DFT results

[r²SCAN+SOC] strontium tantalum aluminum oxide (Sr3TaAl2O9) (P-3m1), Ba(Sr) (site 2 of 2), substituted fraction x = 1/9: DOS near E_F (about ±0.4 eV) = 0.359 states/eV per atom
[r2SCAN] magnesium zirconium tantalum oxide (MgZrTa2O8) (P2), neutral V(Ta) (site 1 of 2), simulation box of 24 atoms: total spin moment m_s of the cell = 5 μB, largest atomic spin magnetic moment = 1.119 μB
[r²SCAN+rVV10] cobaltite (cobalt arsenic sulfide), (010) surface, film 11.0 angstroms in thickness: γ_surf = 1.67 J/m2
[PBEsol] tantalum niobium carbide (TaNbC) (P3m1): DOS near E_F (about ±0.4 eV) = 0.380 states/eV per atom, Voigt–Reuss–Hill shear modulus = 127.1 GPa, Hill Young's modulus E_H = 326.7 GPa, second-order elastic constant C11 = 463.0 GPa, second-order elastic constant C12 = 157.9 GPa, second-order elastic constant C13 = 138.6 GPa